DFT results

r2SCAN+rVV10 predicts that the etch step *Pt + *O → PtO(g) (the Pt is an adatom, and takes O from the terrace) on Pt(111) whose terrace holds 0.9 O atoms per nm² (A = 1.07 nm² per surface cell) (remark: its electronic state is in doubt) has a Pt-O separation at the saddle point (bond formed in the reaction) of 2.24 Å, a Pt–O separation at the saddle point (shortest of 3 bonds broken in the reaction) of 2.04 Å, a Pt–O separation at the saddle point (longest of 3 bonds broken in the reaction) of 2.71 Å and a lower bound on the imaginary frequency of the transition state of 153 cm^-1.